DFT results

yttrium iron boride (YFeB) in #129; DFT (PBEsol); single-crystal elastic constant C13 51.03 GPa; single-crystal elastic constant C33 101.7 GPa; single-crystal elastic constant C44 45.20 GPa; maximum local spin moment 0.798 μB; ν_VRH 0.233; longitudinal acoustic velocity (polycrystalline average) 4.948 km s⁻¹
KNaLi4Ag2I8 in Cm; HISS; hole eff. mass (directional harmonic avg.) 1.507 m_0; mixing energy relative to NaLi2AgI4 and KLi2AgI4 in the Aem2 structure 3.226 meV per atom
copper oxide (Cu2O) in #63; HSE06 hybrid DFT; ΔEf -0.41 eV atom⁻¹; vs experimental value: Cu2O (cubic, Pn-3m): formation enthalpy -166.7 kJ/mol (298 K)
Rh2AgSn4 in R-3m, (10-11) surface, 3.6 Å film; r2SCAN+D3(BJ); WF 4.30 eV
intermetallic Ni3Cu2Ga in #12; HSE06 hybrid DFT (remark: doubtful); atomic volume 11.3 Å³ per atom
HfScMn4Al8 in P4/mmm; MACE-MPA-0 (machine-learned potential); K0 98 GPa
Fe6ZrGe4 in R-3m, (0001) surface, 13.1 Å film; PBEsol+DMFT (remark: not the ground state); calculated band gap Eg 0.00 eV
intermetallic MgScRhPt in #216; v2-sregTM (remark: doubtful); electronic density of states near the Fermi level (within about 0.4 eV) 0.397 states/eV per atom
Sc4 Si1 Te3 in #13; MS-B86bl; electronic density of states near the Fermi level (within about 0.4 eV) 0.433 states/eV per atom
In2Te5(II), freestanding sheet, 1-layer slab; vdW-DF-cx; IP 5.12 eV
intermetallic Ti4WCo3 in #123; EAM (force field); atomic volume 14.9 Å³ per atom
hafnium titanium germanide (HfTiGe) in #189; r2SCAN+SOC (remark: doubtful: it includes the strain energy of another functional's geometry); ΔEf -0.76 eV atom⁻¹